the gas-phase reaction Hf(MeCp)2(CH3)2 + cyclo[OSiH2OSiH2] → Hf(OSiH2OSiH2CH3)(MeCp)2(CH3) (second reactant: a molecular model of a siloxane ring of two Si; surface modeled: silica) was studied in ωB97X-D3(BJ), where its separation between the Si and O atoms of the second reactant's reacting bond equals 1.68 angstrom, its Mayer bond index for the Si-O bond that reacts in the second reactant equals 1.06 and its partial atomic charge (Hirshfeld) on the reacting silicon of the second reactant equals 0.5 e.
Within transition-state theory on ωB97M-V//r²SCAN+rVV10, the reaction N-H* + HfCp2Me2 → N-Hf(C5H5)2Me* + CH4 (HfCp2Me2 = bis(cyclopentadienyl)dimethylhafnium) at a full inhibitor layer of acetic acid (bound by AcOH + NH2* → C2H3O2* + NH3; 4.3 per nm²) on amorphous Si₃N₄, surface groups: 4.3 NH₂/nm² + 4.3 NH/nm² (1.16 nm² cell, gas at 10 Pa) (remark: not checked against measurements; from a constrained structure, not a true saddle; its edge-sharing tetrahedra may be unusually reactive; one patch of a glass that a learned potential made; the slab has a lower form; with estimated vibrations) is found to have a log10 of net reaction events per site per second at 150 °C, disregarding competing reactions of -13.2, a log10 of net reaction events per site per second at 250 °C, disregarding competing reactions of -11.3 and a log10 of net reaction events per site per second at 350 °C, disregarding competing reactions of -10.0.
Within TASK, the C-for-Si substitution in the near-interface region of the SiO₂/4H-SiC(11̄00) stack (2.0 Å into the 4H-SiC from interface 1, at a site bonded to 4 C) (remark: one site in one model; the same calculation in HSE06 missed its lab check) is found to have a thermodynamic charge-state transition energy (+1/0) measured from the valence band top of 4H-SiC of 0.47 eV and a thermodynamic charge-state transition energy (0/-1) measured from the valence band top of 4H-SiC of 2.49 eV.
A gain peak (mostly the umbrella of CH3 bonded to C) in the infrared difference spectrum (after less before, reacting groups only, field normal to the surface, 20 cm-1 line width) of the step Si-H* + Hf(NEtMe)4 → Si-NEtMe* + HfH(NEtMe)3 on H–Si(100)(2×1) with one Si–H bond per dimer atom (1.2 nm² cell) was studied in r²SCAN+rVV10 (remark: the product may have lower forms), where its harm. freq. equals 1389 cm-1.
Within HSE06 on r²SCAN geometries, a Zn atom (bonded to 4 O; 3.93 Å from the defect) at an O vacancy holding two H (charge 0; as two H on metals; the missing O was bonded to 2 In and 1 Ga; nearest metals Ga at 1.9 Å, In at 2.3 Å, In at 2.3 Å, In at 3.5 Å and Zn at 4.0 Å) in amorphous InGaZnO4 of low density (4.75 g/cm³) (remark: such values missed their lab check; a learned potential made the glass) is found to have a ⁶⁷Zn quadrupole coupling constant (C_Q) of 28.2 MHz.
Within rev-vdW-DF2 with HSE06 band edges, a tungsten interstitial in tetragonal O₃PbTi (with the pure elements as reservoirs) (remark: a lower state may be missing; an unsure finite-size correction; the guest may have taken a host atom's site; not checked against measurements) is found to have a formation energy for EF in the middle of the band gap of 2.09 eV and an energetically most favorable charge state, Fermi level halfway between VBM and CBM of 6 e.
N₂H₄* decomposition to NH₂NH* + H* over Ru(0001) in the presence of coadsorbed ethylcyclopentadienyl (EtCp) at 1.3 nm⁻² (1.59 nm² cell) was studied in r²SCAN+rVV10//rev-vdW-DF2 (remark: the same calculation in rev-vdW-DF2 missed its lab check on clean surfaces' barriers; any barrier to entering the layer is left out), where its saddle-point energy with respect to the gaseous reactant equals -0.68 eV.
Within DD-r²SCAN, carbon incorporated on the oxygen sublattice in hexagonal La₂O₃ (in its lowest form at each charge) (remark: not checked against measurements) is found to have an algebraically smallest eigenvalue of Pij, the elastic dipole tensor, in the -2 charge state with EF at the valence-band edge (positive if the crystal expands) of 9.1 eV, a middle eigenvalue of the elastic dipole tensor, charge state -2, EF at the valence band maximum (positive for lattice expansion) of 10.2 eV and an elastic dipole tensor, max. principal value (q = -2, EF at VBM, > 0 for expansion) of 10.2 eV.
H atom loss from gaseous GaH₂(OH₂) to form GaH(OH₂) was studied in r²SCAN-D4//ωB97X-D3(BJ) (remark: not checked against measurements), where its bond dissociation energy (BDE) at 0 K equals 1.97 eV.
Within PBEsol on rescaled r²SCAN geometries, a freestanding nanowire (growth direction [0001], diameter 1.24 nm) of Os (P6₃/mmc, No. 194) (37 atoms per repeat) (remark: not checked against measurements) is found to have a formation energy per atom relative to the parent bulk crystal at 0 K of 1.224 eV atom⁻¹ and an excess energy per unit nominal surface area at 0 K of 4.35 J m⁻².
Within DFT-r2SCAN, AsTiZr (I4/mmm, No. 139) is found to have an a of 3.779 angstrom and a c of 14.871 angstrom. As measured, AsTiZr (I4/mmm) has a = 3.793, c = 14.802 Å (La2Sb type).
Within DFT-r2SCAN, an O atom (bonded to 2 In and 1 Ga; 3.65 Å from the defect) at an O vacancy (charge +2; the missing O was bonded to 3 In; nearest metals In at 2.6 Å, In at 2.6 Å, In at 2.7 Å, In at 3.1 Å and In at 3.5 Å) in amorphous In-Ga-Zn-O (In:Ga:Zn = 3:1:1) (remark: not checked against measurements; a learned potential made the glass; without the cell's charged background, about 0.2 eV higher per unit of positive charge; with the core hole its sign may differ) is found to have an O 1s binding energy shift in the initial-state approximation, relative to the O mean in the pristine film of 0.71 eV and an initial-state oxygen 1s core-electron binding energy minus that of the same atom without the defect of 0.45 eV.